Computed values

Q: What does r²SCAN+rVV10 give for MoOCl4 adsorbed on a full inhibitor layer of acetic acid (bound by AcOH + OH* → C2H3O2* + H2O; 3.4 per nm²) on amorphous SiO2 with 4.1 OH per nm² (1.45 nm² cell) (remark: one patch of a glass that a learned potential made; the slab has a lower form)?
A: The minimum Mo(molecule)–O(inhibitor) distance is 2.30 angstrom, the Mo height of the precursor above the pristine layer's top heavy atom is 0.1 angstrom and the net Bader charge of the adsorbed molecule is -0.05 e.

Task: estimate the r²SCAN+rVV10 result for fluorinated rutile SnO2(110), with 4.7 terminal F and 4.7 bridging F per nm², after adsorbing 3.1 HF per nm² (1.29 nm² cell) (remark: a rebuilt layer, which a real surface needn't reach; sensitive to the slab's thickness).
Answer: mean Bader charge of added F bonded to 1 Sn -0.68 e and mean length of the F-Sn bonds formed by added F with Sn coordination number 1 1.882 angstrom

Task: estimate the r²SCAN-D4/SMD//B3LYP-D4 result for the aqueous-phase reaction of Zn(OH)(OSn(OH)3)(H2O)2 with HF to give Sn(OH)4 and ZnF(OH)(H2O)2 (1 M undissociated species in pure water, implicit solvent only) (remark: checked against only a few measurements; the continuum hydrates HF too weakly).
Answer: ΔG at 25 °C -49.7 kJ mol⁻¹

Q: What does RPBE at r²SCAN's lattice give for the Sn(Hf)-N(i) associate in m-hafnium(IV) oxide (charge -1, at a 3-fold site of O, C1 symmetry, local vibrational mode: the only one, mainly a stretch of O-N) (remark: its lab check passed, but had no case like this)?
A: The harmonic vibrational wavenumber is 958 cm⁻¹.

Q: What does r²SCAN-D4//ωB97X-D3(BJ) give for a ligand-exchange intermediate for ScBr3(g) + Zn(C2H5)2(g) → Sc(C2H5)Br2(g) + Zn(C2H5)Br(g) (singlet, both breaking and forming bonds present, off the reaction path) (remark: not checked against measurements)?
A: The relative enthalpy at 298 K (vs. separated reactants) is -130.3 kJ mol⁻¹.

Q: What does PBE0-D3(BJ)//ωB97X-D3(BJ) give for cleavage of the PbCl–Cl bond in gas-phase PbCl2 (remark: not checked against measurements)?
A: The D_0 is 3.40 eV.

Q: What does rev-vdW-DF2 give for CH3Cl adsorbed on Si-terminated CoSi2(111)?
A: The change in zero-point energy upon adsorption is 0.02 eV, the net atoms-in-molecules (AIM) charge of the adsorbate is 0.02 e, the Δφ on adsorption at 1.12 nm² per adsorbate is -0.41 eV and the top harmonic vibrational frequency of the adsorbed species is 3084 cm⁻¹.

Task: estimate the LC-ωPBE-D3(BJ)/SMD//B3LYP-D4 result for aqueous-phase Si–N bond rupture by the HF2⁻ ion at a corner Si(OH)-NH linkage (silicon nitride modelled as a Si4(NH)6 cage with H on its other corners) (direct reaction in 1 M etchant without forming an adduct, 3 extra explicit solvent waters) (remark: this method missed its lab check).
Answer: ΔG(separated reactants → reactant complex) at 25 °C 8.0 kJ mol⁻¹, transition-state free energy relative to infinitely separated reactants at 25 °C (Si–F bond forms as Si–N bond breaks) 33.1 kJ mol⁻¹ and G_rel of the product complex (25 °C, reference: infinitely separated reactants) -93.1 kJ mol⁻¹

Task: estimate the RPBE on r²SCAN geometries result for Al migration by the interstitial mechanism in Ti3SiC2 (P63/mmc) (remark: not checked against measurements; a lower, disordered structure isn't counted).
Answer: migration energy in the (001) plane 0.10 eV, upper bound on the migration barrier for three-dimensional diffusion 7.52 eV and solution energy at the highest saddle point, relative to bulk Al 1.57 eV

Q: What does transition-state theory on optB88-vdW//r²SCAN+rVV10 give for the reaction O-H* + MoOCl4 → O-MoOCl3* + HCl at a full inhibitor layer of butylphosphonic acid (bound by BuPO3H2 + OH* → PC4H10O3* + H2O; 5.4 per nm²), less one molecule per cell, on a-Al2O3 with a surface OH coverage of 7.2 per nm² (cell footprint 1.11 nm², gas pressure set to 10 Pa) (remark: not checked against measurements; from a constrained structure, not a true saddle; one patch of a glass that a learned potential made; the reference layer relaxed to a lower form; the slab has a lower form; the true top may be higher; with estimated vibrations)?
A: The log10(r_net / s⁻¹) per site at 250 °C, competing reactions neglected is -9.1, the log10(r_net / s⁻¹) per site at 400 °C, competing reactions neglected is -7.2 and the log10(r_net / s⁻¹) per site at 550 °C, competing reactions neglected is -6.0.

Task: estimate the DFT (PBEsol) result for polar orthorhombic (Pca21) HfO2 with Er on 6.25% of the cation sites and compensating vacancies on 1.56% of the O sites (Hf30Er2O63 SQS (one configuration), (001) film, in-plane strain -2% biaxial, single domain, long axis labelled 1, polarization axis labelled 3 with its sense taken from the fluorite parent) (remark: not checked against measurements).
Answer: elastic stiffness constant C11 433 GPa, elastic stiffness constant C22 390 GPa, elastic stiffness constant C33 411 GPa, elastic stiffness constant C23 147 GPa, elastic stiffness constant C13 143 GPa and elastic stiffness constant C12 195 GPa

Task: estimate the r²SCAN-D4//ωB97X-D3(BJ) result for the gas-phase ion-pair formation e⁻ + BCl3(PH3) → BCl2(PH3)⁺ + Cl⁻ + e⁻ (remark: not checked against measurements).
Answer: thermodynamic energy threshold E_thr at 0 K 7.00 eV

Task: estimate the DFT (PBEsol) result for an isolated cobalt adatom on a two-layer pseudomorphic cobalt film on the (111) surface of copper (remark: the added element's arrangement is assumed).
Answer: distance to the closest Co atom at the energetically most favorable site 2.22 angstrom, had at the global-minimum site (zero at the clean surface's outermost atom) 1.62 angstrom, Bader charge q in the most favorable site 0.07 e, absolute value of the Hirshfeld-projected spin moment on the adatom, most stable site 2.11 μ_B and E_hcp − E_fcc -0.125 eV

Q: What does r2SCAN meta-GGA give for an O atom (bonded to 4 In; 2.70 Å from the defect) at interstitial H (charge -1; as H on metal; nearest metals In at 1.8 Å, In at 2.2 Å, In at 2.8 Å, In at 3.4 Å and In at 3.5 Å) in am-In2O3 (remark: such values missed their lab check; a learned potential made the glass; usually not the lowest form at this charge)?
A: The C_Q(¹⁷O) is -2.18 MHz and the quadrupolar asymmetry parameter ηQ is 0.77.

Task: estimate the detailed balance with unit sticking on RPBE//rev-vdW-DF2 result for TiCl4 on the Si/Ti-terminated C54 TiSi2(131) surface (a < b < c setting) (remark: the same calculation in rev-vdW-DF2 missed its lab check on binding energies).
Answer: log10 of the rate constant for desorption in s⁻¹ at 200 °C 1.8, log10 of the rate constant for desorption in s⁻¹ at 300 °C 4.4 and log10 of the rate constant for desorption in s⁻¹ at 400 °C 6.3

Q: What does PBEsol on HSE06 geometries give for Cr on Si's site in beta-Si3N4 (P63/m) (charge -1, spin 3/2, about Cs symmetry, nucleus: Si with 4 N at 1.68 to 1.74 Å, 3.1 Å from the atom with the most spin) (remark: the isotropic part lacks core polarization)?
A: The isotropic part of the ²⁹Si hyperfine tensor is -5.31 MHz and the axial component b of the ²⁹Si hyperfine tensor (A∥ = a + 2b) is -0.50 MHz.

Q: What does transition-state theory on r²SCAN+rVV10 give for the reaction Si-CH3 + H2O → Si-OH + CH4 of one molecule with one Si-CH3 bond in organosilicate glass (SiCOH) with CH3/Si = 1 (Si22C22O33H66 model) (scission of a representative 1.84 Å bond, with 3 O and 1 C around the attacked silicon and 3 H and 1 Si around the leaving carbon, whose other bonds lie 109°, 111° and 113° from it) (remark: not checked against measurements; the glass is a bond-switching model; no tunnelling or back reaction)?
A: The log10(A/s⁻¹) at 900 °C (ZPE term included in A) is 13.2.

Task: estimate the r2SCAN meta-GGA result for regular hafnium-oxygen bond near the interface of amorphous HfO2 on amorphous In2O3 (1.5 Å into the amorphous HfO2 from interface 2, total charge 0, reaction: Hf-O + H2O → Hf-OH + H-O) (remark: one path at one site in one model; the bonds that change differ from those named; not checked against measurements).
Answer: barrier for the forward reaction 0.77 eV, reverse reaction barrier 0.33 eV and energy of reaction (final minus initial state) 0.44 eV

Q: What does B3LYP-D4/C-PCM give for the first transition state in the aqueous cleavage of the Si-N bond of Si(OSiH3)(NH2)2-NHSiH3 (a cluster model of silicon oxynitride) by acid hydrolysis with H3O⁺ (3 further explicit waters, etchant at 1 mol/L, associative path; at this point: Si-O forms)?
A: The Si–N distance to the leaving group is 1.704 angstrom, the absolute value of the imaginary frequency is 125 cm⁻¹, the r(Si–O, forming) is 2.380 angstrom and the angle between the incoming and leaving groups at the reaction center is 81 deg.

Task: estimate the rev-vdW-DF2//r²SCAN+rVV10 result for the reaction Mo(CO)3* → Mo(CO)3(g) at the added Mo atom (originally bonded to 4 Mo) on Mo(110) with an adatom (1.75 nm² cell) (remark: not checked against measurements; a state may be metastable; a structure isn't fully relaxed).
Answer: etch product desorption energy 6.37 eV

Task: estimate the r²SCAN+rVV10 result for polar orthorhombic Hf0.5Zr0.5O2 (space group 29) with a cation-site Ge fraction of 6.25% ((111) layer biaxially strained by -1%, one Hf15Zr15Ge2O64 quasirandom cell, no configurational averaging).
Answer: average effective coordination number of O 3.2 and mean bond length at O sites 2.104 angstrom

Q: What does transition-state theory with Eckart tunneling on PBE0-D3(BJ)//ωB97X-D3(BJ) give for gas-phase silyl group transfer between Ga(CH3)3 and SiH4 producing Ga(SiH3)(CH3)2 and CH4 (remark: not checked against measurements)?
A: The log10 of the bimolecular rate constant in cm³/(molecule·s) at 100 °C (high-pressure limit) is -29.6, the log10 of the bimolecular rate constant in cm³/(molecule·s) at 200 °C (high-pressure limit) is -26.1, the log10 of the bimolecular rate constant in cm³/(molecule·s) at 300 °C (high-pressure limit) is -23.8 and the log10 of the bimolecular rate constant in cm³/(molecule·s) at 400 °C (high-pressure limit) is -22.0.

Q: What does r2SCAN meta-GGA give for an O atom (bonded to 3 In at 2.07 to 2.15 Å) in InGaZnO4 (amorphous, low density, 5.24 g/cm³) (undefected host, quenched structure no. 6) (remark: such values missed their lab check; a learned potential made the glass)?
A: The C_Q(¹⁷O) is 4.72 MHz and the quadrupolar asymmetry parameter ηQ is 0.55.

Task: estimate the scalar-relativistic LDA result for a two-atom system of uncharged F and K in free space (lowest-lying state found, central collision (b = 0), energy in the centre-of-mass frame) (remark: not checked against measurements).
Answer: apsis of the collision at 1 eV 1.423 angstrom, apsis of the collision at 3 eV 1.364 angstrom, apsis of the collision at 10 eV 1.215 angstrom, apsis of the collision at 30 eV 0.993 angstrom, apsis of the collision at 100 eV 0.761 angstrom and apsis of the collision at 300 eV 0.572 angstrom